DFT results

r²SCAN molecular dynamics predicts that the recoil ejection of Ag from the surface of bare Ag(111) (kick along the outward normal to the Ag atom, which has 9 Ag-Ag bonds to the surface and is outermost, 0.86 nm² cell at 0 K) (remark: not checked against measurements) has an estimated asymptotic outward kinetic energy of Ag for an initial recoil energy of 3.86 eV of 0.18 eV and an estimated asymptotic outward kinetic energy of Ag for an initial recoil energy of 5.154 eV of 1.51 eV.